- AsS3 in R32: r2SCAN+rVV10 net magnetic moment μ 0.0 μB/atom